Task: estimate the PBEsol on HSE06 geometries result for a Si dangling bond (backed by two Si and one O) (charge 0; spin moment 1 μB; 0.8 Å into the Si from the interface; nearest its centre are Si at 0.0 Å, O at 1.6 Å and Si at 2.3 Å) in a stack of SiO2 on Si(001) under 1.5% biaxial tension (remark: atoms' shifts narrowly missed their lab check; one small model of the interface).
Answer: initial-state Si 2p binding-energy shift caused by the defect (one atom 0.0 Å from the defect's centre) 0.29 eV, initial-state O 1s binding-energy shift caused by the defect (one atom 1.6 Å from the defect's centre) 0.18 eV, initial-state Si 2p binding-energy shift caused by the defect (one atom 2.3 Å from the defect's centre, the lower in value of 2 sorts there) 0.00 eV, initial-state Si 2p binding-energy shift caused by the defect (one atom 2.3 Å from the defect's centre, the higher in value of 2 sorts there) 0.13 eV, initial-state O 1s binding-energy shift caused by the defect (one atom 3.1 Å from the defect's centre) 0.06 eV and initial-state Si 2p binding-energy shift caused by the defect (one atom 3.2 Å from the defect's centre) 0.05 eV